First-principles data

| crystal | case | method | remark | singlet-to-triplet electronic energy change [eV] |
|---|---|---|---|---|
| gaseous RhCp(CO) | name: carbonyl(cyclopentadienyl)rhodium | ωB97M-V//ωB97X-D3(BJ) | a ground state's spin is unsure | 0.09 |
| gaseous AsCl2⁻ | singlet, anion of: arsenic dichloride | B2GP-PLYP-D3(BJ)//ωB97X-D3(BJ) | a ground state's spin is unsure | 0.05 |